Calculated properties

## NaInO2 [R-3m], (0001) surface, ending in half a plane of Na over O, from the bulk band edges
HSE06 results
EA: -0.3 eV

## tetragonal U(P2S6)2 [I4_1/a], (100)-oriented surface, PS termination above S, from the bulk band edges
HSE06 results
EA: 4.4 eV

## trigonal LaMgCuP2 [P3m1], (11-20)-oriented surface, LaMgCuP2 termination above LaMgCuP2, from the bulk band edges
HSE06 results
EA: 3.0 eV

## Sr2SiO3Cl2 [I4/m], (101) surface, ending in half a plane of Cl over Sr, OCl, Sr, Cl, O, half a plane of Cl and SrSi, from the bulk band edges
r2SCAN results
EA: 1.9 eV

## orthorhombic ordered Hg0.5Zn0.5Se [Pna2_1], (100)-oriented surface, HgZnSe2 termination above HgZnSe2, from the bulk band edges
r2SCAN+rVV10 results
EA: 5.2 eV

## triclinic Ag2F5 [P-1], (001)-oriented surface, F termination above F and F, from the bulk band edges
r2SCAN results
EA: 8.6 eV

## cubic ordered Cd0.75Zn0.25Te [P-43m], (110)-oriented surface, CdZnTe2 termination above Te, from the bulk band edges
HSE06 results
EA: 4.0 eV

## Ba3CoNb2O9 [P-3m1], (0001) surface, ending in half a plane of Co over BaO3, from the bulk band edges
r2SCAN+U results
EA: 1.4 eV

## orthorhombic ScVO4 [Cmcm], (001)-oriented surface, half a layer of Sc termination above O, from the bulk band edges
HSE06 results
EA: 3.0 eV

## monoclinic La2Ti3O9 [C2/m], (31-1)-oriented surface, Ti3O6 termination above La2O3, from the bulk band edges
r2SCAN results
EA: 4.1 eV

## orthorhombic Li3AuS2 [Ibam], (010)-oriented surface, Li termination above S, from the bulk band edges
r2SCAN results
EA: 1.7 eV

## paraelectric SrBi2Ta2O9 [I4/mmm], (101)-oriented surface, half a layer of O termination above Sr, from the bulk band edges
r2SCAN results
EA: 2.2 eV
lab value: SrBi2Ta2O9 (Cmc21): electron affinity 3.4 eV (film, XPS)